Simulation summary

Crystal; Symmetry; Case; Functional; Result
tetragonal Sc2MoO6(001) surface; P4_2/mnm, #136; 9.3 Å slab; HSE06; "mean distance to the nearest neighbour 1.911 Å; distance between the film's outermost nuclei 7.505 Å; shortest distance between two atoms 1.823 Å"
tetragonal Rb2KTcO4(100) surface; I-4, #82; 9.5 Å slab; r2SCAN; "mean distance to the nearest neighbour 2.161 Å; distance between the film's outermost nuclei 8.535 Å; shortest distance between two atoms 1.777 Å"
Ni4Al; I4/m; (001) surface, 7.1 Å film; r2SCAN; "mean distance to the nearest neighbour 2.427 Å; distance between the film's outermost nuclei 5.360 Å; shortest distance between two atoms 2.417 Å"
Rb2PBr5; -; (100) film, about 12 Å thick (on the ordered crystal's own axes), with I for the outermost Br; PBEsol; "mean distance to the nearest neighbour 2.748 Å; height between the outermost atoms 11.74 Å; distance from a replaced site to the nearest atom of the rest of the film 2.643 Å"